Computed values

## low-density non-crystalline InGaZnO₄ (mass density 5.53 g/cm³), O atom (bonded to 2 In and 1 Ga; 3.44 Å from the defect) at an O vacancy (charge +2; the missing O was bonded to 1 In and 2 Ga; nearest metals In at 2.3 Å, Ga at 2.5 Å, Zn at 2.9 Å, Ga at 3.1 Å and Ga at 3.5 Å)
LAK on r2SCAN geometries results
remark: such values missed their lab check; a learned potential made the glass
¹⁷O quadrupole coupling constant (C_Q): 4.58 MHz